First-principles data

harmonic transition-state theory on RPBE//rev-vdW-DF2 predicts that the reaction Co(EtCp)* → Co(cyclo[C(CHCH3)CHCHCHCH])* + H* on Co/Si-terminated CoSi2(110) (remark: the surface itself rearranges) has a log10 of the backward rate constant in s⁻¹ (300 °C, per site at unit coverages) of 8.8.
harmonic transition-state theory on rev-vdW-DF2 predicts that the dissociation of adsorbed Al(CH3)3 into adsorbed Al(CH3)2 and CH3 on mixed Al/Co-terminated CoAl(110) precovered with 14.3 aluminum atoms per nm² (slab area 0.91 × 10⁻¹⁴ cm² per cell) (remark: this method missed its lab check on clean surfaces' barriers; an adsorbed state may be short-lived; no saddle, as the path falls straight to the products; DFT didn't follow the whole path) has a log10 of the backward rate constant in s⁻¹ (300 °C, per site at unit coverages) of 9.0.
harmonic transition-state theory on optB88-vdW//rev-vdW-DF2 predicts that the reaction Ni(PF3)3* → Ni(PF3)2* + PF3* on Ni/Si-terminated NiSi(010) (axes b < a < c) (remark: the same calculation in rev-vdW-DF2 missed its lab check on barriers) has a log10 of the backward rate constant in s⁻¹ (300 °C, per site at unit coverages) of 5.5.
harmonic transition-state theory on RPBE//rev-vdW-DF2 predicts that the reaction Si2H6* → SiH3SiH2* + H* on Ni-terminated δ-Ni2Si(100) (axes b < a < c) precovered with 2.9 CH2CHCH2 per nm² (slab area 1.05 × 10⁻¹⁴ cm² per cell) (remark: the layer rearranges into a higher form than its reference, and a lower one may exist; an adsorbate has partly split) has a log10 of the backward rate constant in s⁻¹ (300 °C, per site at unit coverages) of 11.7.
harmonic transition-state theory on RPBE//rev-vdW-DF2 predicts that the reaction Ru(C6H6)(tmm)* + O* → Ru(cyclo[CCHCHCHCHCH])(tmm)* + OH* on Ru(0001) (tmm: trimethylenemethane) (remark: an adsorbate's ring lies on the surface, and has nearly left its metal) has a log10 of the backward rate constant in s⁻¹ (300 °C, per site at unit coverages) of -11.7.
harmonic transition-state theory on RPBE//rev-vdW-DF2 predicts that the migration of the cyclic ligand from Ru(cyclo[CCHCHCHCHCH])* onto the Al/Ru-terminated RuAl(110) surface, leaving a bare Ru adatom (remark: the saddle has no imaginary mode on a rigid slab) has a log10 of the backward rate constant in s⁻¹ (300 °C, per site at unit coverages) of 9.1.
harmonic transition-state theory on r2SCAN+rVV10//rev-vdW-DF2 gives the reaction Al(N(CH3)2)* → Al* + N(CH3)2* on Al/Rh-terminated RhAl(110) precovered with 4.0 Cl per nm² (slab area 1.01 × 10⁻¹⁴ cm² per cell) (remark: the same calculation in rev-vdW-DF2 missed its lab check on clean surfaces' barriers; the layer rearranges into a higher form than its reference, and a lower one may exist; an adsorbed state may be short-lived; the barrier may be too high, as the path starts above the reactants' lowest state) a log10 of the backward rate constant in s⁻¹ (300 °C, per site at unit coverages) of 10.3.
harmonic transition-state theory on optB88-vdW//rev-vdW-DF2 gives the conversion of adsorbed O3 to adsorbed O2 plus adsorbed oxygen on Ir(211) covered beforehand by 1.6 hfac per nm² (1.82 nm² cell, hfac: hexafluoroacetylacetonate) (remark: the same calculation in rev-vdW-DF2 missed its lab check on clean surfaces' barriers; a stray imaginary mode, so a lower structure may lie near; no saddle was found on the path; may be too fast, as any rise to the separated fragments isn't counted) a log10 of the backward rate constant in s⁻¹ (300 °C, per site at unit coverages) of -10.2.
harmonic transition-state theory on rev-vdW-DF2 predicts that the loss of one O atom from adsorbed O3 to the Rh(211) surface, leaving O2* and O*, at an oxygen precoverage of 7.5 atoms per nm² (slab area 1.07 × 10⁻¹⁴ cm² per cell) (remark: this method missed its lab check on clean surfaces' barriers; an adsorbed state may be short-lived; the layer rearranges into a higher form than its reference, and a lower one may exist; no saddle, as the path falls straight to the products) has a log10 of the backward rate constant in s⁻¹ (300 °C, per site at unit coverages) of -3.1.
harmonic transition-state theory on rev-vdW-DF2 gives the splitting of adsorbed PH3 into adsorbed PH2 and one hydrogen adatom on the silicon-terminated (10-11) plane of hexagonal MoSi2 (remark: this method missed its lab check on barriers; the surface itself rearranges) a log10 of the backward rate constant in s⁻¹ (300 °C, per site at unit coverages) of 1.6.
harmonic transition-state theory on RPBE//rev-vdW-DF2 predicts that the reaction SiCl* → Cl* + Si* on Si-terminated tetragonal WSi2(112) precovered with 12.1 O per nm² (slab area 1.24 × 10⁻¹⁴ cm² per cell) (remark: the surface itself rearranges; the layer rearranges into a higher form than its reference, and a lower one may exist; the barrier may be far too high, as the path may not begin at the reactant's lowest pose; the saddle has no imaginary mode on a rigid slab; may include a further rebuilding of the surface; the products may have a lower form, or attract) has a log10 of the backward rate constant in s⁻¹ (300 °C, per site at unit coverages) of 6.3.
harmonic transition-state theory on rev-vdW-DF2 gives the reaction Ti(cyclo[CCHCHCHCH])* → Ti* + cyclo[CCHCHCHCH]* on Al-terminated γ-TiAl(110) precovered with 15.3 Al per nm² (slab area 1.37 × 10⁻¹⁴ cm² per cell) (remark: this method missed its lab check on clean surfaces' barriers; the barrier may be far too high, as the path may not begin at the reactant's lowest pose; only an estimate, as no saddle converged) a log10 of the backward rate constant in s⁻¹ (300 °C, per site at unit coverages) of 11.1.
harmonic transition-state theory on r2SCAN+rVV10//rev-vdW-DF2 predicts that AlH(CH3)2(ad) → Al(CH3)2(ad) + H(ad) on Al/Ni-terminated NiAl(110) precovered with CH3 at 7.5 × 10¹⁴ cm⁻² (slab area 0.94 × 10⁻¹⁴ cm² per cell) (remark: the same calculation in rev-vdW-DF2 missed its lab check on clean surfaces' barriers; the layer rearranges into a higher form than its reference, and a lower one may exist; an adsorbed state may be short-lived; the layer rearranges into a lower form than its reference; the layer has a lower arrangement that the search missed; counts from the reactant's rearranged layer; the top may be too high, as its layer is in a higher form than the reactant's) has a log10 of the backward rate constant in s⁻¹ (300 °C, per site at unit coverages) of 10.2.
harmonic transition-state theory on RPBE//rev-vdW-DF2 gives the reaction SiH3Cl* → SiH2Cl* + H* on Co/Si-terminated CoSi(100) precovered with 1.3 iPr-amd per nm² (1.56 nm² cell, iPr-amd: N,N'-diisopropylacetamidinate) a log10 of the backward rate constant in s⁻¹ (300 °C, per site at unit coverages) of 7.6 and a log10 of the reaction probability per collision from the gas (300 °C, if the layer doesn't block it) of -2.8.
harmonic transition-state theory on RPBE//rev-vdW-DF2 predicts that the decomposition of adsorbed N(CH3)2 to adsorbed CH3NCH2 and adsorbed H on aluminum-terminated Al3Ta(110) with 17.2 preadsorbed aluminum atoms per square nanometer (slab area 1.4 × 10⁻¹⁴ cm² per cell) (remark: the surface itself rearranges; the barrier may be too high, as the path starts above the reactants' lowest state; the saddle has no imaginary mode on a rigid slab) has a log10 of the backward rate constant in s⁻¹ (300 °C, per site at unit coverages) of 8.4.
harmonic transition-state theory on RPBE//rev-vdW-DF2 gives the decomposition of surface-bound SiH3 to surface-bound SiH2 and H on Si-terminated IrSi(011) (b < a < c) bearing an Si precoverage of 15.3 per nm² (slab area 1.57 × 10⁻¹⁴ cm² per cell) (remark: the surface itself rearranges; the layer is metastable) a log10 of the backward rate constant in s⁻¹ (300 °C, per site at unit coverages) of 1.7.
harmonic transition-state theory on optB88-vdW//rev-vdW-DF2 predicts that the surface step MoCl4* + H* ⟶ MoCl3* + HCl* on Mo5Si3(110) terminated by Si (remark: the same calculation in rev-vdW-DF2 missed its lab check on barriers; the barrier may be far too high, as the path may not begin at the reactant's lowest pose; the path may not begin at the reactant's pose; only an estimate, as no saddle converged; further bonds break past the saddle) has a log10 of the backward rate constant in s⁻¹ (300 °C, per site at unit coverages) of -1.2.
harmonic transition-state theory on rev-vdW-DF2 gives HCOOH* → HCOO* + H* on Mo(321) precovered with 3.0 (CH3)3CN/nm² (slab area 1.67 × 10⁻¹⁴ cm² per cell) (remark: this method missed its lab check on clean surfaces' barriers; the layer rearranges into a higher form than its reference, and a lower one may exist; the layer has a lower arrangement that the search missed; counts from the reactant's rearranged layer; the search may have missed a lower arrangement of the layer) a log10 of the backward rate constant in s⁻¹ (300 °C, per site at unit coverages) of -5.0.
harmonic transition-state theory on RPBE//rev-vdW-DF2 gives the dissociation of adsorbed CHCCHCC into adsorbed CHCC and CHC on mixed Al/Ir-terminated IrAl(110) precovered with 15.6 aluminum atoms per nm² (slab area 1.02 × 10⁻¹⁴ cm² per cell) (remark: the surface itself rearranges; the barrier may be too high, as the path starts above the reactants' lowest state; the products may have a lower form, or attract) a log10 of the backward rate constant in s⁻¹ (300 °C, per site at unit coverages) of 6.6.
harmonic transition-state theory on RPBE//rev-vdW-DF2 predicts that F elimination from adsorbed SiFI3 to adsorbed SiI3 on Si-terminated ZrSi2(021) (lattice axes c < a < b) (remark: the path may rise further; only an estimate, as no saddle converged; further bonds break past the saddle) has a log10 of the backward rate constant in s⁻¹ (300 °C, per site at unit coverages) of 6.7 and a log10 of the reaction probability per collision from the gas (300 °C) of -7.5.